Relaxed structures from a DFT study of a Si vacancy near the interface of Si2N2O on Si(001)

They can include metastable forms and reference structures, such as a clean host or a free molecule. Learned potentials proposed many of the starting structures, and made any amorphous part.

A periodic cell (H16N100O50Si321), relaxed in HSE06:
487
Lattice="11.5491 11.5491 0 -11.5491 11.5491 0 -0.0578 0.2343 28.0609" pbc="T T T"
O -4.212 7.487 0.091
O 7.335 7.493 0.093
N -0.223 0.226 0.17
N -0.22 11.769 0.168
N -8.042 14.871 0.375
N 3.509 14.865 0.38
Si -2.042 3.907 0.741
Si -5.003 11.497 0.68
Si 6.545 11.503 0.683
Si -2.041 15.457 0.736
Si -5.665 7.627 0.869
Si 5.876 7.635 0.863
Si 1.358 7.755 0.912
Si -10.17 11.878 0.898
Si 1.383 11.873 0.897
Si 1.363 19.301 0.915
Si -1.081 7.795 1.034
Si -1.842 11.646 0.985
Si 9.703 11.65 0.986
Si -6.448 15.238 0.953
Si 5.103 15.235 0.959
Si -1.076 19.349 1.03
Si 2.082 4.013 1.147
Si 2.083 15.558 1.151
Si -9.655 9.8 2.045
Si -1.93 5.855 2.125
Si -5.584 9.645 2.105
Si 5.956 9.652 2.103
Si 1.892 9.798 2.051
Si -5.731 13.354 2.14
Si -1.926 17.409 2.115
Si 5.583 5.715 2.204
Si 5.824 13.359 2.153
Si 5.59 17.256 2.213
Si -2.018 2.058 2.273
Si -1.79 9.678 2.272
Si -2.012 13.604 2.266
Si -1.795 21.23 2.27
Si 1.673 2.082 2.423
Si 1.918 5.974 2.376
Si 1.68 13.622 2.424
Si 1.923 17.517 2.379
Si -7.651 9.755 3.385
Si 3.894 9.759 3.393
Si -3.913 5.797 3.498
Si -7.746 13.466 3.506
Si 3.809 13.458 3.514
Si -3.911 17.363 3.474
Si -0.071 5.773 3.627
Si -3.762 9.611 3.588
Si 7.776 9.624 3.586
Si 0.095 9.742 3.636
Si -3.912 13.533 3.615
Si 7.639 13.547 3.637
Si -0.068 17.313 3.621
Si 0.093 21.295 3.628
Si 3.82 5.935 3.705
Si 3.826 17.47 3.712
Si -0.184 2.044 3.763
Si -0.178 13.578 3.759
Si 3.824 3.888 4.886
Si -3.86 7.701 4.945
Si -0.013 7.764 4.946
Si -7.685 7.895 4.927
Si 3.856 7.901 4.937
Si -7.721 11.589 4.898
Si -3.839 11.571 4.936
Si 3.823 11.587 4.915
Si 7.69 11.581 4.944
Si 3.837 15.421 4.899
Si -3.875 15.482 4.922
Si -3.88 19.262 4.936
Si -0.016 19.311 4.929
Si -0.035 0.074 5.026
Si -3.879 3.931 4.981
Si -0.028 11.615 5.038
Si -0.072 3.946 5.08
Si -0.058 15.479 5.07
Si 1.925 3.904 6.303
Si -5.784 7.792 6.316
Si -1.936 7.752 6.337
Si 1.922 7.792 6.307
Si 5.752 7.811 6.331
Si -9.623 11.619 6.31
Si -5.791 11.604 6.266
Si 1.926 11.609 6.333
Si 5.744 11.603 6.297
Si 1.937 15.427 6.306
Si 5.718 15.447 6.325
Si -5.814 15.492 6.262
Si -1.949 19.302 6.306
Si 1.923 19.332 6.285
Si -1.981 3.965 6.41
Si -1.956 11.58 6.368
Si 9.581 11.601 6.351
Si -1.994 15.469 6.354
Si -5.799 13.559 7.609
Si 1.948 17.373 7.627
Si 1.913 1.996 7.668
Si 1.943 5.839 7.655
Si 5.731 5.846 7.66
Si -5.789 9.716 7.676
Si -1.951 9.667 7.738
Si 1.896 9.696 7.708
Si 5.735 9.728 7.716
Si 9.575 9.68 7.697
Si -1.962 13.529 7.697
Si 1.915 13.528 7.699
Si 5.692 13.505 7.715
Si 9.569 13.545 7.697
Si -1.951 17.384 7.686
Si 5.744 17.384 7.667
Si 1.896 21.246 7.668
Si -1.904 5.883 7.783
Si -0.026 2.014 9.018
Si -7.722 9.703 9.031
Si -0.016 13.546 9.043
Si 7.637 13.545 9.047
Si -7.707 13.561 9
Si -3.907 13.56 9.009
Si 3.829 17.347 9.036
Si -3.884 17.372 9.018
Si 0.014 17.357 8.986
Si -0.022 21.248 9.032
Si -3.882 5.841 9.058
Si 3.824 5.81 9.05
Si 0.089 5.896 9.122
Si -3.894 9.72 9.068
Si 0 9.7 9.103
Si 3.804 9.699 9.103
Si 7.655 9.721 9.067
Si 3.754 13.461 9.152
Si -3.846 19.298 10.34
Si 0.032 19.276 10.327
Si 3.849 19.293 10.346
Si 0.005 3.917 10.424
Si 3.87 7.734 10.393
Si -3.859 7.775 10.384
Si -0.064 11.649 10.438
Si -7.74 11.667 10.372
Si -3.949 11.679 10.398
Si 7.609 11.655 10.434
Si 11.504 11.65 10.38
Si -7.728 15.438 10.424
Si -3.888 15.45 10.412
Si 3.802 15.431 10.448
Si -0.013 15.463 10.406
Si 7.659 15.451 10.435
Si 0.191 7.841 10.551
Si 3.632 11.534 10.619
Si -1.903 19.281 11.637
Si -5.799 7.724 11.719
Si 5.806 7.688 11.685
Si -1.876 7.775 11.668
Si -9.659 11.713 11.73
Si -2.018 11.693 11.711
Si 9.578 11.657 11.739
Si 1.938 19.302 11.702
Si -1.934 3.91 11.777
Si 1.908 3.896 11.822
Si 5.666 11.634 11.814
Si -5.857 11.675 11.778
Si -5.811 15.42 11.791
Si 1.875 15.446 11.823
Si 5.728 15.418 11.81
Si -1.944 15.455 11.764
Si 2.211 7.925 12.041
Si 1.593 11.512 12.133
Si -1.886 9.723 12.945
Si 5.67 9.609 12.977
Si -9.641 9.739 12.956
Si -5.836 9.678 12.991
Si -1.939 21.203 12.951
Si -1.947 5.888 13.062
Si 1.984 5.856 13.141
Si -5.783 17.346 13.117
Si -1.967 17.418 13.059
Si 1.923 17.416 13.126
Si 5.755 17.362 13.122
Si 9.639 13.539 13.181
Si -1.913 13.554 13.183
Si -9.667 13.545 13.269
Si 5.691 13.537 13.264
Si -5.846 13.558 13.255
Si 1.812 13.57 13.299
Si 3.557 9.385 14.011
Si 0.198 10.124 14.006
Si 7.647 9.525 14.213
Si -3.849 9.577 14.203
Si -7.768 9.68 14.339
Si -0.005 21.389 14.276
Si -0.013 6.059 14.367
Si -0.056 17.568 14.392
Si 3.885 5.72 14.534
Si -3.855 5.802 14.46
Si -3.837 13.51 14.52
Si 7.712 13.491 14.525
Si -3.86 17.322 14.467
Si 3.855 17.329 14.512
Si -0.045 2.064 14.684
Si -7.769 13.511 14.712
Si 3.738 13.483 14.684
Si -0.074 13.667 14.728
Si 0.102 8.188 15.468
Si -3.918 11.398 15.584
Si 7.628 11.361 15.585
Si 3.782 7.743 15.677
Si -3.904 7.781 15.718
Si 3.65 11.266 15.672
Si -3.935 19.289 15.733
Si 3.791 19.338 15.724
Si -0.015 19.567 15.669
Si 0.004 4.235 15.823
Si -3.738 3.909 15.883
Si -7.762 11.421 15.908
Si -0.128 11.547 15.891
Si -3.737 15.447 15.907
Si -0.023 15.79 15.869
Si -0.121 23.058 15.934
Si -7.74 15.505 16.102
Si 3.791 15.514 16.075
Si -1.899 8.327 16.81
Si 5.747 10.667 16.789
Si -5.711 10.689 16.893
Si -1.987 19.779 16.912
Si 1.86 7.878 17.034
Si -5.867 8.172 17.045
Si 5.651 8.167 17.016
Si -2.192 11.179 17.121
Si 1.862 19.418 17.084
Si 1.797 11.092 17.212
Si 9.35 11.124 17.15
Si -5.656 15.208 17.23
Si 5.889 15.213 17.205
Si -1.817 4.471 17.275
Si 1.793 4.644 17.308
Si -9.731 11.103 17.259
Si -1.834 15.994 17.331
Si 1.796 16.198 17.322
N 1.662 6.319 17.986
N 1.893 9.443 17.958
N -2.403 9.646 17.996
N 9.1 9.599 18.041
O -2.257 12.593 17.99
O 9.295 12.564 17.982
N 1.693 17.856 18.028
N 1.905 20.996 17.981
N 6.081 13.731 18.227
H -1.501 3.436 18.279
N -5.457 13.742 18.265
H -1.484 14.928 18.29
Si -1.719 6.655 18.367
O -6.202 7.247 18.402
O 5.308 7.256 18.386
O 1.486 3.503 18.47
O 1.493 15.049 18.474
Si -1.781 18.144 18.467
N -9.612 12.207 18.603
N 1.969 12.207 18.55
N -5.25 16.238 18.619
N 6.301 16.224 18.608
Si -5.389 12.047 18.722
Si 6.13 12.03 18.669
N -3.246 7.226 18.964
N -3.291 18.718 19.085
Si 1.727 2.211 19.409
Si 5.488 5.981 19.4
Si -3.221 8.898 19.418
Si 1.734 13.75 19.397
Si 5.509 17.515 19.407
Si 8.302 8.861 19.468
Si -2.7 13.021 19.477
Si 8.841 12.999 19.462
Si -4.912 14.815 19.508
Si 6.635 14.79 19.481
N -0.518 7.066 19.605
N -6.686 11.22 19.601
N 4.856 11.199 19.571
N -0.525 18.594 19.644
Si 1.12 6.565 19.653
H -3.621 6.701 19.747
Si 1.665 9.455 19.666
Si -8.23 11.895 19.707
Si 3.32 11.886 19.681
Si 1.12 18.106 19.68
Si 1.663 21.003 19.686
N 7.483 12.016 19.829
O -4.715 9.406 19.893
O 6.817 9.393 19.919
N -4.044 12.032 19.866
N 8.237 14.554 19.94
H -3.656 18.239 19.901
N 4.096 5.138 19.978
O 0.096 9.661 20.032
N -8.18 13.605 19.955
N 3.37 13.593 19.952
N -3.31 14.573 19.966
N 4.118 16.679 19.995
O 0.088 21.201 20.035
N 2.118 7.909 20.318
N 2.113 19.458 20.337
O -1.428 12.724 20.434
O 10.112 12.713 20.427
N -9.016 10.625 20.607
N 2.526 10.634 20.59
Si -7.44 14.971 20.648
Si 4.117 14.955 20.649
Si -0.699 8.405 20.698
Si -6.017 10.015 20.734
Si 5.511 10.017 20.733
Si -0.699 19.95 20.718
N 1.333 5.323 20.763
O -5.251 6.477 20.795
O 6.25 6.482 20.808
O 5.706 14.647 20.819
O -5.849 14.68 20.841
N 1.349 16.858 20.776
N 0.799 2.494 20.92
N -2.316 8.81 20.899
N 0.811 14.034 20.918
N -2.317 20.349 20.931
Si 2.99 5.48 21.226
Si 3.005 17.018 21.236
N -6.803 8.587 21.413
N 4.728 8.599 21.424
Si -0.711 2.062 21.571
Si -4.047 11.889 21.582
Si 7.486 11.883 21.557
Si -0.7 13.615 21.579
Si -3.121 3.257 21.652
Si -3.11 14.812 21.679
O -1.513 3.487 21.764
Si 1.329 3.908 21.771
Si 3.078 8.134 21.79
O -1.5 15.042 21.776
Si 1.345 15.442 21.778
Si 3.093 19.681 21.795
N 3.046 3.886 21.861
N 3.062 15.422 21.868
N -5.514 11.137 21.982
N 6.016 11.147 21.969
H -3.861 4.43 22.096
Si -5.623 7.442 22.08
Si 5.901 7.451 22.094
H -3.848 15.983 22.131
O -0.047 8.163 22.168
O -0.035 19.73 22.186
Si -9.118 10.774 22.282
Si 2.421 10.782 22.268
N -2.831 10.981 22.33
N 8.695 10.976 22.326
N 3.066 6.586 22.5
Si -2.855 9.296 22.452
Si 8.68 9.293 22.47
N -3.505 13.318 22.48
N 8.034 13.312 22.455
N 3.073 18.132 22.503
N -4.364 8.467 22.715
N 7.168 8.468 22.73
O -7.928 11.72 22.733
O 3.613 11.714 22.739
O -10.463 11.428 22.836
O 1.082 11.443 22.828
N -8.947 9.251 22.983
N 2.571 9.255 22.966
N -0.801 1.413 23.191
Si -6.407 11.873 23.22
Si 5.135 11.876 23.219
N -0.794 12.973 23.203
N 0.795 4.262 23.427
Si -2.405 12.268 23.4
Si 9.129 12.265 23.387
N -6.384 13.584 23.388
N 5.162 13.587 23.385
H -5.512 14.091 23.41
H 6.036 14.091 23.401
N 0.801 15.808 23.427
N -6.158 6.387 23.452
N 5.382 6.389 23.462
H -4.742 8.796 23.602
H 6.792 8.793 23.62
Si -0.46 8.064 23.733
Si -0.459 19.622 23.746
Si 0.807 1.087 23.879
O -3.603 6.044 23.869
N -1.814 9.13 23.895
Si 0.814 12.642 23.884
O -3.605 17.6 23.875
N -1.82 20.682 23.906
Si 3.772 5.976 23.981
N -1.027 6.494 23.953
N -9.359 13.682 23.957
N 2.193 13.689 23.962
Si 3.781 17.528 23.981
N -1.025 18.049 23.958
Si -7.686 14.154 24.299
Si 3.864 14.16 24.3
N 3.488 4.317 24.43
Si -0.239 5.095 24.424
N 3.491 15.872 24.436
Si -0.238 16.645 24.418
Si -5.023 5.981 24.616
Si 2.18 9.348 24.626
Si -5.026 17.53 24.619
Si 2.193 20.896 24.639
Si 1.883 3.688 24.668
Si 1.885 15.246 24.678
Si -2.347 5.936 24.837
N 0.872 8.201 24.828
N -6.131 11.363 24.82
N 5.418 11.366 24.818
Si -2.346 17.49 24.84
N 0.876 19.757 24.84
H -9.786 10.683 24.931
H 1.747 10.68 24.926
N -3.015 11.58 24.902
N 8.529 11.584 24.898
N -1.677 4.353 25.034
N -1.676 15.905 25.032
H -6.33 10.422 25.13
H 5.21 10.427 25.128
Si -2.335 10.042 25.265
Si 9.206 10.048 25.271
O -5.006 16.046 25.269
O 6.542 16.05 25.273
N 3.203 6.791 25.399
O -10.995 12.26 25.439
O 0.562 12.264 25.443
N 3.21 18.348 25.396
O 3.435 9.298 25.728
O 6.432 7.146 25.76
O -5.115 7.15 25.752
O -8.111 9.302 25.753
N 0.686 5.513 25.862
Si 1.507 6.977 25.864
N 0.701 17.054 25.853
Si 1.514 18.524 25.864
N -7.424 13.628 25.969
N 4.127 13.631 25.969
O -3.453 9.197 26.103
O 8.086 9.202 26.105
Si -6.124 12.536 26.069
Si 5.426 12.54 26.067
N -4.677 13.514 26.145
N 6.872 13.519 26.142
O -2.65 6.684 26.246
O -2.649 18.239 26.25
N 1.639 3.238 26.338
O -1.132 10.492 26.272
N -1.749 13.292 26.334
N 9.797 13.294 26.334
N 1.643 14.783 26.345
O -1.142 22.046 26.28
Si -3.285 12.536 26.372
Si 8.262 12.539 26.37
Si -1.784 3.438 26.465
Si -0.57 12.026 26.541
Si 10.975 12.029 26.542
Si -1.781 14.986 26.461
Si -3.853 7.72 26.598
Si 3.534 7.949 26.646
Si -4.665 15.176 26.62
Si 6.883 15.179 26.623
Si -3.856 19.271 26.601
Si 3.539 19.493 26.655
Si -8.606 13.981 27.151
Si 2.947 13.977 27.154
Si 0.805 4.414 27.259
Si 0.809 15.961 27.261
N -3.17 3.883 27.388
N 1.973 7.667 27.387
N -3.168 15.43 27.385
N 1.977 19.202 27.391
O -6.093 11.681 27.466
O 5.455 11.692 27.468
O -5.748 15.762 27.622
O 5.799 15.76 27.627
N -0.755 3.99 27.71
O -6.854 8.004 27.748
O 4.692 8.02 27.736
H -1.555 8.157 27.685
N -0.753 15.543 27.705
H -1.545 19.711 27.681
O -9.148 12.566 27.799
O 2.407 12.559 27.798
N -3.404 11.844 28.01
N 8.143 11.85 28.01

A periodic cell (H16N100O50Si321, charge -1, net moment 1 μB), relaxed in HSE06:
487
Lattice="11.5491 11.5491 0 -11.5491 11.5491 0 -0.0578 0.2343 28.0609" pbc="T T T"
O -4.212 7.487 0.09
O 7.333 7.49 0.095
N -0.223 11.766 0.165
N 11.323 11.771 0.172
N -8.044 14.867 0.373
N 3.504 14.865 0.379
Si -2.044 3.903 0.741
Si -5.006 11.492 0.676
Si 6.539 11.496 0.684
Si -2.043 15.451 0.737
Si -5.666 7.625 0.869
Si 5.873 7.63 0.864
Si 1.353 7.751 0.912
Si -10.172 11.874 0.898
Si 1.379 11.87 0.897
Si 1.36 19.298 0.917
Si -1.086 7.79 1.032
Si -1.846 11.64 0.982
Si 9.699 11.644 0.988
Si -6.45 15.233 0.951
Si 5.098 15.231 0.957
Si -1.079 19.342 1.031
Si 2.079 4.008 1.148
Si 2.078 15.554 1.153
Si -9.66 9.795 2.048
Si -1.936 5.849 2.124
Si -5.59 9.642 2.102
Si 5.951 9.645 2.104
Si 1.887 9.794 2.051
Si -5.735 13.348 2.135
Si 5.812 13.349 2.146
Si -1.929 17.402 2.116
Si 5.58 5.708 2.203
Si 5.583 17.252 2.21
Si -2.025 2.051 2.271
Si -1.796 9.673 2.27
Si -2.017 13.597 2.263
Si -1.8 21.223 2.27
Si 1.67 2.075 2.422
Si 1.913 5.969 2.375
Si 1.672 13.617 2.424
Si 1.917 17.513 2.381
Si -7.656 9.748 3.386
Si 3.888 9.751 3.394
Si -3.922 5.787 3.493
Si 3.8 13.449 3.513
Si -7.748 13.456 3.501
Si -3.914 17.354 3.476
Si -0.077 5.765 3.624
Si -3.77 9.606 3.584
Si 7.771 9.613 3.586
Si 0.088 9.737 3.635
Si -3.918 13.526 3.61
Si 7.625 13.529 3.626
Si -0.074 17.306 3.625
Si 0.087 21.287 3.63
Si 3.816 5.927 3.704
Si 3.82 17.462 3.713
Si -0.19 2.034 3.758
Si -0.186 13.574 3.761
Si 3.821 3.877 4.88
Si -3.872 7.693 4.937
Si -0.022 7.757 4.941
Si -7.693 7.886 4.927
Si 3.85 7.892 4.937
Si -7.729 11.582 4.897
Si -3.849 11.566 4.931
Si 3.814 11.578 4.916
Si 7.68 11.57 4.943
Si 3.825 15.411 4.9
Si -3.878 15.471 4.922
Si -3.886 19.251 4.938
Si -0.024 19.303 4.932
Si -0.037 11.61 5.038
Si 11.505 11.615 5.027
Si 7.647 15.46 4.963
Si -0.082 3.935 5.073
Si -0.068 15.473 5.077
Si 1.92 3.891 6.292
Si -1.95 7.741 6.326
Si -5.793 7.783 6.315
Si 1.913 7.782 6.304
Si 5.746 7.802 6.332
Si -9.631 11.61 6.309
Si -5.798 11.597 6.265
Si 1.916 11.599 6.335
Si 5.735 11.591 6.298
Si 1.928 15.414 6.312
Si 5.705 15.432 6.324
Si -5.817 15.482 6.258
Si -1.956 19.291 6.311
Si 1.915 19.322 6.287
Si -2.009 3.935 6.379
Si -1.969 11.575 6.363
Si 9.57 11.587 6.351
Si -2.002 15.46 6.364
Si 1.932 5.821 7.641
Si -5.804 13.551 7.609
Si 1.936 17.362 7.63
Si 1.908 1.988 7.664
Si -1.944 5.845 7.736
Si 5.721 5.833 7.655
Si -5.798 9.708 7.674
Si -1.964 9.66 7.724
Si 1.883 9.686 7.708
Si 5.722 9.717 7.718
Si 9.562 9.668 7.702
Si -1.963 13.517 7.705
Si 1.91 13.514 7.706
Si 5.681 13.493 7.719
Si 9.559 13.532 7.691
Si -1.966 17.377 7.699
Si 5.728 17.372 7.663
Si 1.887 21.236 7.668
Si -0.034 1.999 9.011
Si -3.899 5.829 9.047
Si 0.032 5.841 9.048
Si 3.815 5.81 9.041
Si -7.731 9.695 9.03
Si 7.63 13.536 9.046
Si -7.713 13.557 8.999
Si -3.912 13.555 9.012
Si 0.005 17.339 8.994
Si 3.816 17.334 9.038
Si -3.903 17.377 9.031
Si -0.032 21.234 9.033
Si -3.904 9.714 9.063
Si -0.024 9.67 9.089
Si 3.791 9.677 9.105
Si 7.641 9.714 9.072
Si -0.017 13.514 9.057
Si 3.747 13.437 9.165
Si 0.009 19.263 10.332
Si 3.83 19.283 10.345
Si -0.004 3.902 10.408
Si 3.793 7.717 10.398
Si -3.883 7.764 10.375
Si 11.5 11.638 10.375
Si -7.742 11.661 10.369
Si -3.947 11.672 10.398
Si 7.603 11.651 10.438
Si -7.739 15.437 10.418
Si -3.897 15.448 10.416
Si -0.013 15.441 10.414
Si 7.651 15.445 10.432
Si -3.898 19.303 10.364
Si 0.129 7.747 10.451
Si -0.046 11.61 10.455
Si 3.795 15.416 10.451
Si 3.63 11.504 10.634
Si -1.894 7.758 11.637
Si -1.931 19.281 11.64
Si -5.816 7.723 11.713
Si 5.734 7.716 11.704
Si -9.661 11.704 11.727
Si -2.011 11.679 11.711
Si 9.578 11.655 11.737
Si 1.922 19.29 11.704
Si -1.938 3.907 11.769
Si 1.897 3.898 11.819
Si 5.667 11.629 11.825
Si -5.857 11.675 11.775
Si -5.823 15.431 11.79
Si -1.948 15.45 11.767
Si 1.876 15.418 11.838
Si 5.723 15.416 11.811
Si 2.032 7.948 11.929
Si 1.611 11.437 12.172
Si -1.866 9.702 12.932
Si 5.663 9.631 13.029
Si -9.634 9.732 12.954
Si -5.829 9.677 12.988
Si -1.926 21.206 12.954
Si -1.954 5.887 13.052
Si 1.958 5.894 13.076
Si -5.802 17.363 13.115
Si -1.975 17.417 13.062
Si 1.919 17.403 13.128
Si 5.75 17.364 13.119
Si -1.909 1.991 13.176
Si -1.908 13.546 13.181
Si -5.846 13.563 13.249
Si -9.668 13.544 13.257
Si 1.829 13.531 13.311
Si 5.69 13.541 13.27
Si 0.237 10.099 13.976
Si 3.584 9.584 14.125
Si 7.663 9.534 14.209
Si -3.833 9.57 14.188
Si -0.012 6.055 14.348
Si -7.759 9.69 14.335
Si 0.007 21.39 14.276
Si -0.06 17.565 14.392
Si -3.858 5.801 14.454
Si 3.851 5.787 14.505
Si -3.835 13.511 14.515
Si 7.717 13.493 14.523
Si -3.874 17.334 14.465
Si 3.854 17.341 14.513
Si -0.041 2.066 14.678
Si -7.77 13.531 14.704
Si 3.754 13.503 14.715
Si -0.066 13.656 14.727
Si 0.119 8.184 15.453
Si -3.898 11.394 15.573
Si 7.646 11.368 15.587
Si -3.895 7.782 15.713
Si 3.791 7.819 15.665
Si -3.94 19.301 15.735
Si 3.795 19.35 15.721
Si -0.014 19.568 15.668
Si 0.009 4.24 15.814
Si 3.74 11.34 15.786
Si -3.735 3.911 15.88
Si -7.752 11.437 15.901
Si -0.101 11.53 15.876
Si -3.739 15.454 15.899
Si -0.019 15.785 15.868
Si -0.112 23.062 15.934
Si 3.808 3.999 16.075
Si 3.802 15.535 16.081
Si -1.884 8.329 16.797
Si 5.799 10.685 16.841
Si -5.698 10.694 16.88
Si -1.987 19.784 16.91
Si 1.876 7.893 17.027
Si -5.858 8.177 17.039
Si 5.648 8.181 17.029
Si -2.166 11.179 17.112
Si 1.866 19.424 17.08
Si 1.825 11.112 17.222
Si 9.36 11.131 17.152
Si -5.659 15.222 17.22
Si 5.899 15.218 17.213
Si -1.811 4.475 17.267
Si 1.799 4.654 17.299
Si -9.72 11.11 17.253
Si -1.833 15.999 17.326
Si 1.802 16.202 17.322
N 1.672 6.327 17.982
N 1.898 9.456 17.961
N -2.393 9.647 17.991
N 9.107 9.605 18.044
O -2.246 12.592 17.985
O 9.3 12.566 17.996
N 1.696 17.863 18.028
N 1.909 21.003 17.98
N 6.094 13.741 18.244
H -1.501 3.442 18.276
N -5.461 13.749 18.256
H -1.491 14.934 18.289
Si -1.711 6.659 18.357
O -6.194 7.255 18.401
O 5.321 7.266 18.403
O 1.498 3.512 18.466
O 1.497 15.058 18.481
Si -1.779 18.15 18.465
N -9.606 12.214 18.601
N 1.956 12.216 18.578
N -5.248 16.244 18.617
N 6.316 16.234 18.615
Si 6.155 12.037 18.691
Si -5.386 12.052 18.71
N -3.238 7.228 18.96
N -3.285 18.725 19.091
Si 1.734 2.219 19.404
Si 5.497 5.986 19.403
Si -3.213 8.9 19.409
Si 1.738 13.759 19.405
Si 5.517 17.524 19.406
Si 8.308 8.869 19.468
Si -2.693 13.024 19.468
Si 8.851 13.006 19.476
Si -4.911 14.818 19.499
Si 6.646 14.802 19.491
Si 1.129 6.571 19.645
N -0.511 7.071 19.6
N -6.681 11.224 19.594
N 4.866 11.216 19.59
N -0.521 18.601 19.644
H -3.607 6.702 19.746
Si 1.672 9.462 19.665
Si -8.225 11.901 19.704
Si 3.326 11.896 19.688
Si 1.123 18.113 19.677
Si 1.668 21.01 19.683
O -4.707 9.41 19.89
O 6.825 9.401 19.932
N -4.041 12.038 19.858
N 7.497 12.028 19.857
H -3.646 18.246 19.909
N 4.104 5.144 19.982
O 0.104 9.667 20.041
N -8.176 13.611 19.957
N 3.376 13.604 19.958
N -3.309 14.575 19.96
N 8.248 14.563 19.955
N 4.125 16.689 19.995
O 0.095 21.208 20.039
N 2.124 7.915 20.318
N 2.118 19.465 20.336
O -1.424 12.733 20.432
O 10.121 12.718 20.44
N -9.01 10.632 20.605
N 2.538 10.635 20.595
Si -7.434 14.978 20.647
Si -0.692 8.406 20.693
Si -6.012 10.02 20.725
Si 5.518 10.025 20.74
Si 4.125 14.966 20.651
Si -0.695 19.955 20.718
N 1.34 5.33 20.76
O -5.244 6.484 20.797
O 6.257 6.482 20.816
O -5.844 14.681 20.837
O 5.714 14.664 20.83
N 1.353 16.867 20.777
N 0.805 2.502 20.919
N -2.311 8.812 20.894
N 0.814 14.045 20.926
N -2.31 20.357 20.933
Si 2.995 5.487 21.225
Si 3.009 17.028 21.234
N -6.798 8.594 21.411
N 4.734 8.605 21.431
Si -0.701 2.069 21.579
Si -4.044 11.894 21.573
Si 7.494 11.89 21.576
Si -0.698 13.625 21.578
Si -3.112 3.262 21.666
Si -3.112 14.815 21.671
O -1.504 3.493 21.779
Si 1.335 3.916 21.768
Si 3.082 8.139 21.789
O -1.502 15.048 21.776
Si 1.351 15.453 21.779
Si 3.098 19.688 21.792
N 3.051 3.893 21.861
N 3.068 15.434 21.869
N -5.51 11.143 21.976
N 6.026 11.149 21.983
H -3.852 4.435 22.112
Si -5.62 7.448 22.079
Si 5.906 7.456 22.097
H -3.852 15.985 22.124
O -0.046 8.157 22.166
O -0.031 19.733 22.188
Si -9.114 10.78 22.28
Si 2.425 10.784 22.27
N -2.828 10.984 22.324
N 8.704 10.981 22.337
Si -2.851 9.299 22.444
N 3.069 6.591 22.501
Si 8.686 9.298 22.473
N -3.504 13.321 22.476
N 8.042 13.32 22.475
N 3.077 18.14 22.503
N -4.359 8.471 22.715
N 7.175 8.47 22.736
O -7.925 11.726 22.732
O 3.616 11.714 22.749
O -10.458 11.431 22.839
O 1.086 11.446 22.828
N -8.943 9.257 22.983
N 2.572 9.257 22.969
N -0.793 1.418 23.2
Si -6.402 11.876 23.215
Si 5.138 11.876 23.225
N -0.793 12.977 23.2
N 0.801 4.266 23.426
Si -2.404 12.27 23.394
Si 9.138 12.269 23.398
N -6.379 13.586 23.39
N 5.166 13.587 23.392
H -5.508 14.095 23.406
H 6.039 14.093 23.399
N 0.805 15.816 23.429
N -6.156 6.391 23.452
N 5.384 6.393 23.465
H -4.734 8.801 23.603
H 6.8 8.793 23.627
Si -0.46 8.062 23.73
Si -0.456 19.623 23.746
Si 0.813 1.089 23.884
O -3.603 6.045 23.87
N -1.811 9.132 23.889
Si 0.815 12.646 23.881
O -3.604 17.598 23.876
N -1.816 20.682 23.91
Si 3.774 5.979 23.98
N -1.028 6.493 23.954
N -9.355 13.683 23.959
N 2.195 13.693 23.961
Si 3.783 17.532 23.979
N -1.024 18.05 23.959
Si -7.683 14.155 24.299
Si 3.867 14.162 24.302
N 3.491 4.319 24.432
Si -0.238 5.094 24.423
N 3.494 15.875 24.438
Si -0.235 16.648 24.422
Si -5.023 5.982 24.616
Si 2.178 9.347 24.626
Si -5.025 17.529 24.62
Si 2.195 20.898 24.637
Si 1.886 3.69 24.668
Si 1.888 15.248 24.677
Si -2.347 5.934 24.837
N 0.871 8.198 24.828
N -6.129 11.362 24.815
N 5.417 11.364 24.824
Si -2.345 17.489 24.84
N 0.879 19.757 24.839
H -9.786 10.683 24.933
H 1.739 10.677 24.929
N -3.015 11.579 24.896
N 8.532 11.582 24.905
N -1.676 4.351 25.033
N -1.674 15.906 25.032
H -6.33 10.421 25.123
H 5.201 10.427 25.134
Si -2.334 10.042 25.259
Si 9.208 10.046 25.275
O -5.006 16.044 25.268
O 6.542 16.05 25.273
N 3.202 6.791 25.4
O -10.992 12.261 25.444
O 0.562 12.268 25.441
N 3.21 18.349 25.397
O 3.431 9.298 25.731
O -5.114 7.15 25.753
O 6.434 7.143 25.762
O -8.109 9.303 25.751
N 0.685 5.511 25.863
Si 1.506 6.975 25.864
N 0.696 17.06 25.86
Si 1.515 18.526 25.866
N -7.425 13.625 25.968
N 4.125 13.631 25.971
O -3.45 9.195 26.099
O 8.089 9.199 26.109
Si -6.125 12.533 26.065
Si 5.424 12.539 26.071
N -4.679 13.511 26.143
N 6.87 13.516 26.146
O -2.65 6.681 26.248
N 1.639 3.237 26.336
O -1.131 10.493 26.266
N -1.751 13.291 26.331
N 9.796 13.292 26.337
N 1.641 14.787 26.342
O -2.648 18.236 26.251
O -1.138 22.043 26.282
Si -3.286 12.533 26.368
Si 8.26 12.537 26.375
Si -1.785 3.436 26.464
Si -0.571 12.026 26.538
Si 10.975 12.027 26.545
Si -1.783 14.985 26.46
Si -3.852 7.72 26.598
Si 3.531 7.948 26.647
Si -4.666 15.173 26.619
Si 6.881 15.178 26.622
Si -3.854 19.269 26.604
Si 3.539 19.495 26.655
Si -8.608 13.977 27.15
Si 2.943 13.977 27.154
Si 0.804 4.411 27.26
Si 0.806 15.962 27.262
N -3.171 3.882 27.386
N 1.97 7.664 27.387
N -3.17 15.428 27.383
N 1.978 19.205 27.393
O -6.094 11.675 27.46
O 5.45 11.686 27.468
O -5.752 15.757 27.62
O 5.796 15.757 27.626
N -0.756 3.988 27.71
O -6.852 8.005 27.744
O 4.69 8.017 27.736
H -1.558 8.155 27.684
N -0.755 15.539 27.705
H -1.546 19.704 27.681
O -9.151 12.562 27.796
O 2.401 12.56 27.797
N -3.406 11.84 28.005
N 8.139 11.844 28.011
